Computed values

compound & space group & case & theory & result & observed \\
\hline
hexagonal AlB$_{2}$ & P6/mmm & substitutional rhodium on the aluminum site, 1 in 18 & r²SCAN & lattice constant a 2.998 Å; c-axis lattice parameter 3.257 Å; ⟨d$_{NN}$⟩ (dopant site, 12-fold coordination) 2.409 Å; relative change in volume per atom -0.050 % & - \\
monoclinic S$_{3}$Sb$_{6}$Se$_{2}$Te$_{4}$ & Cm & - & HSE06+D3 & lattice constant a 21.17 Å; lattice parameter b 4.078 Å; c-axis lattice parameter 10.34 Å; mass density 5.748 g/cm³; average nearest-neighbor distance 2.787 Å; conventional unit cell angle β 104.7 deg & - \\
tetragonal O$_{4}$V$_{2}$Zn & - & substitutional zirconium on the vanadium site, 1 in 8 & GGA-PBEsol & lattice constant a 5.905 Å; c-axis lattice parameter 8.430 Å; ⟨d$_{NN}$⟩ (dopant site, 6-fold coordination) 2.096 Å; relative change in volume per atom 2.851 % & - \\
HfTaSi2C4 & P3m1 & N substituting for C (next to 3 Hf and 1 Ta), 6.25% N & r²SCAN & lattice constant a 3.262 Å; c-axis lattice parameter 10.94 Å; ⟨d$_{NN}$⟩ (dopant site, 4-fold coordination) 2.048 Å; relative change in volume per atom -0.461 % & - \\
trigonal Mo$_{3}$S$_{6}$Te$_{2}$Zr & P3m1 & - & r2SCAN+rVV10 & lattice constant a 3.363 Å; c-axis lattice parameter 25.46 Å & - \\
hexagonal Mn & P6$_{3}$/mmc & - & r²SCAN & lattice constant a 2.460 Å; c-axis lattice parameter 11.94 Å & - \\
trigonal AlIn$_{3}$N$_{4}$ & P3m1 & substitutional lead on the indium site (site 1 of 6), 1 in 18 & r²SCAN & lattice constant a 3.442 Å; c-axis lattice parameter 22.45 Å; ⟨d$_{NN}$⟩ (dopant site, 4-fold coordination) 2.208 Å; relative change in volume per atom 0.853 % & - \\
Zr3Nb2MoN6 & P-6m2 & O substituting for N (site 2 of 3), 16.7% O & r²SCAN & lattice constant a 3.027 Å; c-axis lattice parameter 17.00 Å; ⟨d$_{NN}$⟩ (dopant site, 6-fold coordination) 2.311 Å; relative change in volume per atom 0.584 % & - \\
tetragonal CrHf$_{2}$N$_{4}$Ti & I-4m2 & - & r²SCAN & lattice constant a 4.412 Å; c-axis lattice parameter 8.737 Å & - \\
hexagonal La$_{4}$Si$_{5}$Zn$_{3}$ & P-6m2 & substitutional silver on the zinc site (site 1 of 2), 1 in 9 & r²SCAN & lattice constant a 4.209 Å; c-axis lattice parameter 17.50 Å; ⟨d$_{NN}$⟩ (dopant site, 3-fold coordination) 2.500 Å; relative change in volume per atom 0.592 % & - \\
monoclinic Pb$_{3}$S$_{2}$Se & Cm & - & r²SCAN & lattice constant a 16.96 Å; lattice parameter b 4.166 Å; c-axis lattice parameter 10.51 Å & - \\
trigonal AgAu$_{2}$CoIn & P3m1 & substitutional aluminum on the cobalt site, 1 in 6 & GGA-PBEsol & lattice constant a 4.356 Å; c-axis lattice parameter 5.518 Å; ⟨d$_{NN}$⟩ (dopant site, 11-fold coordination) 2.801 Å; relative change in volume per atom 1.062 % & - \\
S$_{3}$SnTeZr & - & free-standing 2D crystal & r²SCAN & lattice constant a 3.680 Å; lattice parameter b 6.702 Å; distance between the outermost atomic planes 3.399 Å & - \\
monoclinic PtTe$_{2}$ & C2/m & - & rVV10 & lattice constant a 7.011 Å; lattice parameter b 4.046 Å; c-axis lattice parameter 6.402 Å & - \\
CoFe & Pm-3m & - & GGA-PBEsol & lattice constant a 2.797 Å & a = 2.855 Å (CsCl type (B2)) \\
triclinic Au$_{7}$Ga$_{4}$Y$_{3}$ & P-1 & - & r²SCAN & lattice constant a 4.349 Å; lattice parameter b 8.391 Å; c-axis lattice parameter 8.488 Å & - \\
hexagonal HfN$_{2}$Zr & P-6m2 & substitutional tantalum on the hafnium site, 25% Ta & r²SCAN & lattice constant a 3.143 Å; c-axis lattice parameter 5.461 Å; ⟨d$_{NN}$⟩ (dopant site, 6-fold coordination) 2.227 Å; relative change in volume per atom -1.346 % & - \\
monoclinic Hf$_{2}$Se$_{4}$TaTe$_{2}$ & C2/m & - & r2SCAN+D3(BJ) & lattice constant a 14.39 Å; lattice parameter b 3.727 Å; c-axis lattice parameter 9.394 Å; mass density 7.779 g/cm³; average nearest-neighbor distance 2.666 Å; conventional unit cell angle β 110.0 deg & - \\
PtAl5 & I4/mcm & Co substituting for Pt, 1 in 4 & r²SCAN & lattice constant a 6.333 Å; c-axis lattice parameter 9.807 Å; ⟨d$_{NN}$⟩ (dopant site, 10-fold coordination) 2.520 Å; relative change in volume per atom -2.145 % & - \\
hexagonal TeZn & P6$_{3}$mc & substitutional tantalum on the zinc site, 1 in 18 & r²SCAN & lattice constant a 4.337 Å; c-axis lattice parameter 7.110 Å; ⟨d$_{NN}$⟩ (dopant site, 4-fold coordination) 2.736 Å; relative change in volume per atom 1.256 % & - \\
FeRhCo2 & I-4m2 & - & r²SCAN & lattice constant a 3.660 Å; c-axis lattice parameter 7.255 Å & - \\
tetragonal Hf$_{2}$In$_{3}$Mg & P4/mmm & substitutional mercury on the indium site (next to 4 Hf, 4 In and 4 Mg), 16.7% Hg & r²SCAN & lattice constant a 3.125 Å; c-axis lattice parameter 13.11 Å; ⟨d$_{NN}$⟩ (dopant site, 12-fold coordination) 3.099 Å; relative change in volume per atom -1.172 % & - \\
hexagonal delafossite CuO$_{2}$Sc & - & substitutional chromium on the scandium site, 12.5% Cr & HSE & lattice constant a 3.194 Å; c-axis lattice parameter 11.36 Å; ⟨d$_{NN}$⟩ (dopant site, 6-fold coordination) 2.032 Å; relative change in volume per atom -1.853 % & - \\
Ga4GeSb2Te & I-42m & Cd substituting for Ga, 1 in 16 & r²SCAN & lattice constant a 6.054 Å; c-axis lattice parameter 12.21 Å; ⟨d$_{NN}$⟩ (dopant site, 4-fold coordination) 2.740 Å; relative change in volume per atom 0.922 % & - \\